Calculated properties

We ran HSE on Mg₃MnTa₂N₆ (space group C2/m) and found that its computed band gap Eg is 0.72 eV.
We ran r²SCAN on BaRuGe₂ (space group P2₁/m) (remark: elastically unstable) and found that its C11 is 154 GPa, its C12 is 61.6 GPa, its C13 is 48.0 GPa, its C22 is 89.2 GPa, its C23 is 55.3 GPa and its C33 is 133 GPa.
We ran r²SCAN on YIr₂GaSi (space group P4/nmm) and found that its average imaginary part of the interband relative permittivity (800–2500 nm) is 23.
When YFe₁₀Si₂ (space group Immm) is calculated with r²SCAN, the EFG Vzz (Y) is 5.36 ×10²¹ V/m², the asymmetry parameter of the electric field gradient at Y is 0.82, the EFG Vzz (Si) is -3.11 ×10²¹ V/m² and the asymmetry parameter of the electric field gradient at Si is 0.64.